| compound | symmetry | case | method | remark | result |
|---|---|---|---|---|---|
| amorphous In-Sb oxide (In:Sb = 5:1) | - | - | r2SCAN | a learned potential made the glass; not checked against measurements | share of O atoms with coordination number 2 2 %; share of O atoms with coordination number 3 58 %; share of O atoms with coordination number 4 39 %; share of O atoms with coordination number 5 0 % |
| the gas-phase reaction InEt2(hmds) + HF → InEt2F + SiMe3(NHSiMe3) | - | hmds: bis(trimethylsilyl)amido | ωB97M(2)//PBE0-D3(BJ) | not checked against measurements | reaction enthalpy at 298 K -44.0 kJ/mol |
| the gas-phase dissociative electron attachment e⁻ + CHF2OCH3 → CHF2⁻ + OCH3 | - | parent molecule: difluoromethyl methyl ether | ωB97M-V//ωB97X-D3(BJ) | not checked against measurements | thermochemical threshold energy at 0 K 3.53 eV |
| polar orthorhombic (Pca21) HfO2 with Gd on 12.5% of the cation sites, Ce on 6.25% of the cation sites and compensating vacancies on 3.12% of the O sites | - | stress-free, one quasi-random Hf26Gd4Ce2O62 cell | r2SCAN+rVV10 | the polar phase is strongly distorted | volume per cation site 34.36 Å³; mean polar displacement of the anions from their fluorite sites 0.160 Å |
| adsorbed NbCl<sub>5</sub> + adsorbed Si → adsorbed NbCl<sub>4</sub> + adsorbed SiCl on Si-terminated NbSi<sub>2</sub>(10-12) | - | - | r2SCAN+rVV10//rev-vdW-DF2 | the same calculation in rev-vdW-DF2 missed its lab check; the saddle has no imaginary mode on a rigid slab | activation barrier from the separately adsorbed reactants 1.04 eV |
| reaction Ti(N(CH3)2)2* → Ti(CH3NCH2)(N(CH3)2)* + H* on N/Ti-terminated TiN(100) | - | - | harmonic transition-state theory on optB88-vdW//rev-vdW-DF2 | the same calculation in rev-vdW-DF2 missed its lab check on barriers; the barrier may be too low, as DFT didn't follow the whole path | log10 of the forward rate constant in s⁻¹ (200 °C) 7.8; log10 of the forward rate constant in s⁻¹ (300 °C) 8.8; log10 of the forward rate constant in s⁻¹ (400 °C) 9.4; log10 of the backward rate constant in s⁻¹ (300 °C, per site at unit coverages) 13.1 |
| reactant complex of the gas-phase oxidative addition Mo(CH2CHCH2)Cp(CO) + SiH4 → MoH(CH2CHCH2)(SiH3)Cp(CO) | - | calculated as a singlet | ωB97X-D3(BJ) | - | entropy at 298 K and 1 bar relative to the separated reactants -111.8 J/(mol K); total Hirshfeld charge on the first reactant's atoms 0.01 e |
| iridium (111) surface with adsorbed CH<sub>3</sub>C | - | lateral cell area: 1.03 nm² | rev-vdW-DF2 | - | work function (7.8 per nm²) 3.57 eV; mean Bader charge per adsorbate (7.8 per nm²) -0.27 e; work function (9.7 per nm²) 3.25 eV; mean Bader charge per adsorbate (9.7 per nm²) -0.28 e |
| amorphous In-Ga-Zn-O (In:Ga:Zn = 3:2:1) | - | O atom (bonded to 3 In; to 3 In and 1 Ga without the defect; 3.53 Å from the defect) at interstitial H (charge -1; as a hydroxyl; nearest metals In at 2.6 Å, In at 2.7 Å, In at 2.9 Å, In at 2.9 Å and Ga at 3.2 Å) | HSE06 on r2SCAN geometries | such values missed their lab check; a learned potential made the glass; it may ionize in a larger cell; metals trap two of the electrons, and in HSE06 such forms are almost never as stable as charge +1 | quadrupole coupling C_Q of ¹⁷O -3.65 MHz |
| InGaZnO4 | P2/m | F on O's site next to interstitial F, Ga and Zn ordered in rows, charge +2, spin 1, on the O site with 2 Ga and 2 Zn at a mean 1.99 Å, about C1 symmetry, nucleus: F with 1 Ga at 1.89 Å and 2 Zn at 2.00 to 2.03 Å, part of the defect, 4.51 Å from the atom with the most spin | DD-PBE0 on HSE06 geometries | the defect's images may have set the spin's place | isotropic ¹⁹F hyperfine coupling a 13.3 MHz; axial ¹⁹F hyperfine coupling b (A∥ = a + 2b) 17.2 MHz; net spin on the atom (in its Voronoi cell) 0.018 electrons |
| hydroxylated rutile-phase SnO<sub>2</sub>(110) bearing 4.7 terminal and 4.7 bridging OH groups per nm² | - | reaction (O)2Sn(NMe2)2* + H2O → (O)2Sn(NMe2)(OH)* + HNMe2 (co-reactant's ligand exchange; following O-H* + Sn(NMe2)4 → O-Sn(NMe2)3* + HNMe2 and then O-H* + O-Sn(NMe2)3* → (O)2Sn(NMe2)2* + HNMe2; the grafted Sn is bonded to two O of the surface), lateral cell area of 1.29 nm² | transition-state theory on HSE06-D3(BJ)//r2SCAN+rVV10 | r2SCAN+rVV10 missed its lab check on barriers; a lower path may exist; sensitive to the slab's thickness; the products lie above the transition state; the starting fragment isn't quite the equation's | log10 of the rate of crossing the barrier in s⁻¹ (from the gas at 1 Torr, per free site, 100 °C) 3.6; log10 of the rate of crossing the barrier in s⁻¹ (from the gas at 1 Torr, per free site, 200 °C) 3.2; log10 of the rate of crossing the barrier in s⁻¹ (from the gas at 1 Torr, per free site, 300 °C) 2.9; log10 of the rate of crossing the barrier in s⁻¹ (from the gas at 1 Torr, per free site, 400 °C) 2.7; log10 of the rate constant of crossing the barrier in s⁻¹ (from the adsorbed state, 100 °C) 6.4; log10 of the rate constant of crossing the barrier in s⁻¹ (from the adsorbed state, 200 °C) 7.8 |
| H<sub>3</sub>PO<sub>4</sub>-mediated Si–N bond cleavage in the SiF<sub>3</sub>-NH<sub>2</sub> cluster model of SiN_x in water | - | 3 additional explicit H₂O, etchant at 1 mol L⁻¹, associative reaction path | ωB97M-V/SMD//B3LYP-D4 | this method missed its lab check; no saddle was found, so a constrained structure stands in for it | Gibbs energy of the first transition state relative to the separated reactants (Si-O forms, 25 °C) 31.2 kJ/mol |